DFT results

r2SCAN+rVV10 gives neutral V_In in AlGaIn4Li2Sb4Te4 (space group #111) (In-rich conditions) a formation energy of 3.02 eV.
r2SCAN+rVV10 gives neutral V_Br in Ag2Br8Cd3 (space group #166) (Br-rich conditions) a formation energy of 3.12 eV.
r2SCAN predicts that neutral V_N in H2N6Th5 (space group #166) (N-rich conditions) has a formation energy of 4.10 eV.
r2SCAN gives neutral V_N in N32Nb3Ta3Ti26 (space group #160) (N-rich conditions) a formation energy of 2.09 eV.
r2SCAN predicts that neutral V_N in B4N12NaSr11 (space group #123) (N-rich conditions) has a formation energy of 0.30 eV.
r2SCAN predicts that neutral V_Ta in Pd2Ta (space group #139) (Ta-rich conditions) has a formation energy of 2.93 eV.
r2SCAN predicts that neutral V_O in rhombohedral FOY (O-rich conditions) has a formation energy of 7.21 eV.
r2SCAN predicts that a neutral Se vacancy in Ba2Mg2As2Se (space group R-3m) (Se-rich) has a formation energy of 4.92 eV.
r2SCAN+rVV10 gives neutral V_Cd in Cd2CuInSe4 (space group #121) (Cd-rich conditions) a formation energy of 2.12 eV.
r2SCAN+rVV10 gives neutral V_Te in In14Se24Te6Zn9 (space group #5) (Te-rich conditions) a formation energy of 2.98 eV.
PBEsol predicts that neutral V_Bi in AgBiCuY5 (space group #69) (Bi-rich conditions) has a formation energy of 3.51 eV.
r2SCAN predicts that neutral V_O in Al3GaO6 (space group #146) (O-rich conditions) has a formation energy of 6.04 eV.
r2SCAN predicts that a neutral O vacancy in Mn3In2Te3O18 (space group R32) (O-rich) has a formation energy of 2.30 eV.
r2SCAN+rVV10 predicts that neutral V_Cd in AgCd4InSe4Te2 (space group #5) (Cd-rich conditions) has a formation energy of 2.54 eV.
r2SCAN predicts that neutral V_Ni in Ni3Pt9ScTi3 (space group #123) (Ni-rich conditions) has a formation energy of 1.13 eV.
r2SCAN predicts that neutral V_O in Cu2O11Te2W4 (space group #68) (O-rich conditions) has a formation energy of 4.28 eV.
r2SCAN gives a neutral Cd vacancy in Cd3Zn4Al4Se12 (space group P1) (Cd-rich) a formation energy of 0.88 eV.
r2SCAN predicts that neutral v_O in InNa3O8V2 (space group #58) (O-rich conditions) has a formation energy of 4.98 eV.
r2SCAN+rVV10 predicts that a neutral Te vacancy in Ge4TeSe3 (space group Pmn21) (Te-rich) has a formation energy of 1.64 eV.
r2SCAN gives neutral V_N in N8YZr5 (space group #82) (N-rich conditions) a formation energy of -1.01 eV.
r2SCAN predicts that neutral V_O in Ba3Bi4O12 (space group #229) (O-rich conditions) has a formation energy of 1.38 eV.
r2SCAN predicts that neutral v_V in Cl10Cr2F2KTl3V2 (space group #1) (V-rich conditions) has a formation energy of 1.05 eV.
r2SCAN gives neutral V_Mo in LaMoS3 (space group #148) (Mo-rich conditions) a formation energy of 1.40 eV.
r2SCAN+rVV10 gives neutral V_Mg in Mg2MnN2 (space group #12) (Mg-rich conditions) a formation energy of 3.31 eV.
r2SCAN gives neutral V_C in CN4Ta5 (space group #194) (C-rich conditions) a formation energy of 1.80 eV.
r2SCAN predicts that neutral V_Al in Al2Ni5Pd (space group #123) (Al-rich conditions) has a formation energy of 3.50 eV.
PBEsol gives neutral V_N in MgN2Zr (space group #141) (N-rich conditions) a formation energy of 2.27 eV.
r2SCAN+U predicts that a neutral O vacancy in Mn2Sc3AlO8 (space group P213) (O-rich) has a formation energy of 6.29 eV.
r2SCAN+U gives a neutral O vacancy in Li4WO5 (space group P-1) (O-rich) a formation energy of 5.66 eV.
r2SCAN gives neutral V_N in B3CaN (space group #14) (N-rich conditions) a formation energy of 4.13 eV.
r2SCAN gives a neutral Mg vacancy in Ag4Mg8Al3CrTe16 (space group P-4m2) (Mg-rich) a formation energy of 3.31 eV.
r2SCAN gives neutral V_Cd in As4BeCdSi2 (space group #82) (Cd-rich conditions) a formation energy of 2.46 eV.